Calculated properties

Compound	Symmetry	Case	Method	Remark	Isotropic ³³S hyperfine coupling a [MHz]	Axial ³³S hyperfine coupling b (A∥ = a + 2b) [MHz]
quartz (silicon(IV) oxide)	P3$_2$21	S$_\text{O}$, charge +1, spin 1/2, about C1 symmetry, nucleus: S with 2 Si at 2.17 to 2.18 Å, part of the defect and with the most spin	r2SCAN on HSE06 geometries	the isotropic part lacks core polarization	56.2	78.3
monoclinic HfO2	P21/c	S on O's site, charge +3, spin 1/2, on the O site with 3 Hf at a mean 2.08 Å, about C1 symmetry, nucleus: S with 2 O at 1.70 to 1.98 Å and 3 Hf at 2.49 to 2.84 Å, part of the defect and with the most spin	r2SCAN on HSE06 geometries	this charge is never the stable one; the isotropic part lacks core polarization	237	49.4